Calculated properties

According to DFT (LDA), a neutral Se-on-Sb antisite defect in SbSeCl (space group P2$_{1}$/m, no. 11) (cell size N$_{atoms}$ = 24) (remark: doubtful: the moment doesn't fit the electron count, so bands are partly filled on this k-mesh) has a net spin magnetisation per cell of 0.667 μB and a highest spin magnetic moment among all atomic sites of 0.254 μB.